Computed values

## beta-Ga2O3 [C2/m], P on O's site, threefold (two tetrahedral Ga neighbors) O site, charge +1, P relaxed off the site, no free-carrier scattering, 1e20 defects/cm³
r2SCAN + T-matrix and Boltzmann transport results
remark: this method missed its lab check on dopants that give free carriers; the defect's scattering is probably a little low; the longest shear waves are probably too slow
average rate of phonon scattering by defects at 1 THz: 0.31 ns⁻¹

## the gas-phase dissociative electron attachment e⁻ + GaMe2(iPr) → GaMe2⁻ + iPr
r2SCAN-D4//ωB97X-D3(BJ) results
remark: not checked against measurements
0 K thermochemical limit for the reaction: 1.64 eV

## Gd-doped tetragonal (P42/nmc) Hf0.5Zr0.5O2 with Gd on 6.25% of cation sites and compensating vacancies on 1.56% of O sites, clamped to the polar phase's (111) plane at +3% biaxial strain, in its own lowest orientation, one quasi-random Hf15Zr15Gd2O63 cell
HSE06 on r2SCAN+rVV10 geometries results
remark: not checked against measurements; the tetragonal cell is distorted, and is tetragonal only on average; 4f levels left out
HOMO offset relative to the polar Pca2_1 film, with levels aligned at the anions: -0.02 eV
CBM position referenced to the CBM of the polar Pca21 film, using anion alignment: 0.50 eV

## glassy InGaZnO4, In atom (with a share of the trapped electrons; neighbours O at 2.13, 2.15, 2.21, 2.40 and 2.43 Å; nearest metal In at 2.84 Å; 3.62 Å from the defect) at interstitial H (charge -1; as a hydroxyl; nearest metals Zn at 2.4 Å, Zn at 2.5 Å, In at 2.6 Å, Zn at 3.0 Å and Ga at 3.4 Å)
r²SCAN results
remark: a learned potential made the glass; metals trap two of the electrons, and in HSE06 such forms are almost never as stable as charge +1
increase in s-electron count within the atomic sphere relative to the same atom without the defect: 0.09